DFT results

[SevenNet-l3i5+D3(BJ) (machine-learned potential)] 4H-carborundum [P63mc], initial symmetry P63mc: formation energy per atom = -0.31 eV per atom [expt.: formation enthalpy = -66.6 kJ/mol, or -0.345 eV/atom (4H)]
[LDA] SnRuSr2O6 [I4/m] (remark: not the ground state): formation energy per atom = -2.48 eV per atom
[PBE] CuGe3SSe3 [R3m]: formation energy per atom = -0.16 eV per atom
[PBE+D3(BJ)] bismuth selenide chloride [Pnma]: formation energy per atom = -0.72 eV per atom
[PBE] ZrSiO4 [P21212]: formation energy per atom = -2.83 eV per atom [expt.: ZrSiO4 (zircon, I41/amd): formation enthalpy = -2033.4 kJ/mol (298 K)]
[PBEsol] ZrAl2PbO6 [P4/mmm]: formation energy per atom = -2.60 eV per atom
[PBE] RhCu [R-3m]: formation energy per atom = 0.07 eV per atom
[PBE+D3(BJ)] Hf2SSe2Te [P3m1], P3m1 order with 10% unlike pairs: formation energy per atom = -1.29 eV per atom
[MACE-MPA-0+D3(BJ) (machine-learned potential)] lutetium orthoniobate [P-4m2]: formation energy per atom = -3.19 eV per atom
[LDA] Ga4Se3S [P3m1] (remark: doubtful: it includes the strain energy of another functional's geometry): formation energy per atom = -0.57 eV per atom
[rev-vdW-DF2] Ga3In5Se8 [P3m1]: formation energy per atom = -0.49 eV per atom
[PBE] TaSiC2 [P3m1], ordered, space group P3m1, 38% unlike pairs: formation energy per atom = 0.02 eV per atom
[PET-MAD-S 1.6+D3(BJ) (machine-learned potential)] B6P [R-3m]: formation energy per atom = -0.34 eV per atom [expt.: formation enthalpy = -129.7 kJ/mol (298 K, from white phosphorus; uncertainty up to 25 kcal/mol; assumed Debye temperature used, vapour equilibrium)]
[r2SCAN] ScBN2 [Amm2] (remark: doubtful: it includes the strain energy of another functional's geometry): formation energy per atom = -0.72 eV per atom
[MACE-MPA-0 (machine-learned potential)] Cu2InAlO4 [R-3m]: formation energy per atom = -1.64 eV per atom
[PET-OMat-S (machine-learned potential)] MoW4 [R-3m]: formation energy per atom = -0.01 eV per atom
[MACE-MPA-0 (machine-learned potential)] LiNi3Cu3Ga [Amm2]: formation energy per atom = -0.12 eV per atom
[PET-OMat-S (machine-learned potential)] TiZrN2 [P4/mmm]: formation energy per atom = -1.73 eV per atom
[PBEsol] SnGeO4 [C2/m]: formation energy per atom = -1.44 eV per atom
[SevenNet-0 (machine-learned potential)] LiAgF2 [Cm]: formation energy per atom = -1.90 eV per atom
[r2SCAN] Cd2BeS2Se [P3m1]: formation energy per atom = -0.76 eV per atom
[PBE] Sc2LiNaTe4 [P4/mmm]: formation energy per atom = -1.03 eV per atom
[PBE] zinc silicon diphosphide [Ama2]: formation energy per atom = -0.26 eV per atom [expt.: ZnSiP2 (I-42d): formation enthalpy = -123.9 kJ/mol]
[PBEsol] Ti2PbSrO6 [Fm-3m]: formation energy per atom = -2.83 eV per atom